Simulation summary

HSE06 + Boltzmann transport with a constant mean free path gives Pd3Bi2S2 (C2/m) (r2SCAN structure, axes c < b < a) (remark: not checked against measurements) a relative resistivity change in a transverse magnetic field (orbital effect, averaged over three axes, B times mean free path of 100 T nm) of 1.6 %, a relative resistivity change in a transverse magnetic field (orbital effect, averaged over three axes, B times mean free path of 1000 T nm) of 47 %, a longitudinal orbital magnetoresistance Δρ/ρ at Bℓ = 100 T nm, averaged over three axes of 0.79 % and a longitudinal orbital magnetoresistance Δρ/ρ at Bℓ = 1000 T nm, averaged over three axes of 15 %.
ωB97M-V//ωB97X-D3(BJ) gives e + Ta(CF₃)Cl₄ → CF₃ + TaCl₄+ + 2e (dissociative ionization, gas phase) (remark: not checked against measurements) a thermochemical onset at 0 K of 9.37 eV.
r2SCAN gives the 12 O atoms (those within 4 Å of the defect) at an O vacancy holding one H (charge -1; as H on metal; the missing O was bonded to 1 In and 2 Zn; nearest metals Zn at 1.9 Å, In at 2.4 Å, Zn at 2.8 Å, Ga at 3.2 Å and Ga at 3.4 Å) in InGaZnO₄ in a low-density amorphous state at 5.24 g/cm³ (remark: not checked against measurements; a learned potential made the glass; metals trap two of the electrons, and in HSE06 such forms are almost never as stable as charge +1; without the cell's charged background, about 0.2 eV higher per unit of positive charge) an initial-state contribution to the mean oxygen 1s binding-energy shift from the same atoms in the absence of the defect of 0.10 eV.
r2SCAN-D4//ωB97X-D3(BJ) gives the gas-phase dissociative electron attachment e⁻ + Al(SiMe3)Cl2 → AlCl2 + SiMe3⁻ (remark: not checked against measurements) a thermochemical onset at 0 K of 2.16 eV.
rev-vdW-DF2 predicts that BCl₂* → BCl* + Cl* on Ir(111) (remark: this method missed its lab check) has a barrier height from the adsorbed reactant to the transition state of 0.11 eV.
PBE0-D3(BJ) gives gaseous Sb(SiMe3)3 a dipole moment μ of 1.35 D, a highest occupied molecular orbital (HOMO) energy of -5.94 eV, a theoretical HOMO-LUMO separation of 5.60 eV, a zero point energy of 880.4 kJ/mol, a S° at T = 298 K of 689 J/(mol K) and a harmonic vibrational frequency of the most intense IR band of 842 cm-1.
HSE06 gives Co substituting for Ga (CoGa) in gallium phosphide GaP (in its lowest form at each charge) (remark: not checked against measurements) an isotropic elastic dipole in charge state -1 with the Fermi level at the VBM (positive for lattice expansion) of -1.3 eV.
a collision-limit estimate on ωB97M-V//PBE0-D3(BJ) with Lindemann falloff predicts that the gas-phase reaction Rh(CH2CHCHCH2)Cp → Rh(CH2CHCHCH2) + Cp (remark: not checked against measurements; unsure, as CCSD(T) disagrees) has a log k upper limit (base 10, k in s⁻¹) at 300 °C and 100 Pa N₂ of -17.2.
ωB97M-V//ωB97X-D3(BJ) predicts that the gas-phase dissociation GaCl2(NEt2)⁻ → GaCl(NEt2)⁻ + Cl (remark: not checked against measurements) has an E_diss at 0 K of 3.13 eV.
RPBE//rev-vdW-DF2 predicts that MnP-type NiSi (Pnma) (remark: not checked against measurements) has a Gibbs energy of formation, harmonic approximation, 200 °C of -0.470 eV per atom, a Gibbs energy of formation, harmonic approximation, 300 °C of -0.470 eV per atom and a Gibbs energy of formation, harmonic approximation, 400 °C of -0.471 eV per atom.
r2SCAN + transition-state theory gives an O vacancy in amorphous In-Ga-Zn oxide (In:Ga:Zn = 2:3:1) (174-atom sample no. 6) (remark: a learned potential made the glass; not checked against measurements; a lower path may be missing) an Arrhenius Ea of defect diffusivity D, charge +2, 100–400 °C of 1.96 eV and a log10 of the diffusion prefactor in cm²/s (charge +2, 100 to 400 °C) of -0.7.
B2GP-PLYP-D3(BJ)//ωB97X-D3(BJ) gives gaseous ZnMe(vinyl) (name: methyl(vinyl)zinc) (remark: not checked against measurements) a vertical IP of 9.45 eV and an IP_ad of 8.93 eV.
RPBE//r2SCAN+rVV10 predicts that bis(cyclopentadienyl)cobalt adsorbed on clean W(110) (1.13 nm² cell) (remark: not checked against measurements; the adsorbed molecule has a nearly broken bond) has a molecular adsorption energy (negative if bound) of -1.71 eV.
r2SCAN gives a Si-site vacancy (VSi) in FeSi-type CoSi (remark: not checked against measurements) a lowest eigenvalue of the elastic dipole tensor (positive for lattice expansion) of -0.4 eV, an intermediate eigenvalue of the elastic dipole tensor (positive for lattice expansion) of -0.4 eV and a highest principal component of the elastic dipole tensor, P_max (positive for expansion of the host) of 1.7 eV.
r2SCAN+rVV10 predicts that the anatase phase of TiO₂ ((100) film at -1% biaxial strain, space group Imma) (remark: not checked against measurements) has an O character of the VBM of 0.97 and a Ti-projected weight of the conduction band edge of 0.98.
transition-state theory on optB88-vdW//r2SCAN+rVV10 gives the reaction Hf(NMe2)4 → C8H23HfN4* + H* (by C-H scission; Hf(NMe2)4 = tetrakis(dimethylamido)hafnium) at a full inhibitor layer of butanethiol (bound by BuSH → C4H9S* + ½ H2; 6.1 per nm²), less one molecule per cell, on bare Cu(111) (1.48 nm² cell, gas at 10 Pa) (remark: not checked against measurements; a higher saddle may lie on the way; with estimated vibrations) an Arrhenius Ea of the reaction from the adsorbed state at 250 °C of 2.82 eV, a log10(k/s⁻¹) from the adsorbed state at 250 °C of -17.3 and a decadic logarithm of the reaction probability per incident molecule at 250 °C of -28.5.